{"compound": "(001) Ba4PbAt4 surface", "space_group": "C2/m, monoclinic", "system": "film 10.6 angstroms in thickness", "method": "WC", "ionization potential [eV]": 3.5}